Computed values

r2SCAN with HSE06's shift run on amorphous Hf42Zr30La28 oxide (remark: a learned potential made the glass) finished: calculated optical gap E_opt from Tauc extrapolation = 5.28 eV, index of refraction (n) for 633 nm light = 2.092
r2SCAN with HSE06's shift run on amorphous Hf39Al36Ti25 oxide (remark: a learned potential made the glass) finished: calculated optical gap E_opt from Tauc extrapolation = 4.23 eV, index of refraction (n) for 633 nm light = 2.072
r2SCAN with HSE06's shift run on hafnium yttrium aluminum titanium oxide glass (Hf0.54Y0.24Al0.11Ti0.11O1.825) (remark: a learned potential made the glass) finished: calculated optical gap E_opt from Tauc extrapolation = 4.22 eV, index of refraction (n) for 633 nm light = 2.062
r2SCAN with HSE06's shift run on ZrHfON glass (30.9 at.% Zr, 4.2 at.% Hf, 54.5 at.% O and 10.4 at.% N) (remark: a learned potential made the glass) finished: calculated optical gap E_opt from Tauc extrapolation = 3.83 eV, index of refraction (n) for 633 nm light = 2.343
r2SCAN with HSE06's shift run on tantalum aluminum zirconium oxide glass (Ta0.6Al0.34Zr0.06O2.13) (remark: a learned potential made the glass) finished: calculated optical gap E_opt from Tauc extrapolation = 4.88 eV, index of refraction (n) for 633 nm light = 1.933
r2SCAN with HSE06's shift run on aluminum strontium silicon oxide glass (Al0.72Sr0.17Si0.11O1.47) (remark: a learned potential made the glass) finished: calculated optical gap E_opt from Tauc extrapolation = 5.60 eV, index of refraction (n) for 633 nm light = 1.653
r2SCAN with HSE06's shift run on SiBON glass (29.8 at.% Si, 7.9 at.% B, 44.3 at.% O and 18.1 at.% N) (remark: a learned potential made the glass) finished: calculated optical gap E_opt from Tauc extrapolation = 5.55 eV, index of refraction (n) for 633 nm light = 1.618
r2SCAN with HSE06's shift run on tantalum hafnium silicon oxide glass (Ta0.61Hf0.21Si0.18O2.305) (remark: a learned potential made the glass) finished: calculated optical gap E_opt from Tauc extrapolation = 4.84 eV, index of refraction (n) for 633 nm light = 1.990
r2SCAN with HSE06's shift run on SiAlBaON glass (29.5 at.% Si, 9.7 at.% Al, 3 at.% Ba, 20.2 at.% O and 37.6 at.% N) (remark: a learned potential made the glass) finished: calculated optical gap E_opt from Tauc extrapolation = 4.60 eV, index of refraction (n) for 633 nm light = 1.886
r2SCAN with HSE06's shift run on aluminum germanium zirconium lanthanum oxide glass (Al0.36Ge0.3Zr0.19La0.15O1.745) (remark: a learned potential made the glass) finished: calculated optical gap E_opt from Tauc extrapolation = 5.28 eV, index of refraction (n) for 633 nm light = 1.877
r2SCAN with HSE06's shift run on Sb-S-Te glass (25 at.% S and 19 at.% Te, balance Sb) (remark: a learned potential made the glass; this method failed a lab check: Tauc gap, between like materials) finished: calculated optical gap E_opt from Tauc extrapolation = 0.452 eV
r2SCAN with HSE06's shift run on AlBON glass (29 at.% Al, 15.6 at.% B, 32.1 at.% O and 23.2 at.% N) (remark: a learned potential made the glass) finished: calculated optical gap E_opt from Tauc extrapolation = 5.05 eV, index of refraction (n) for 633 nm light = 1.797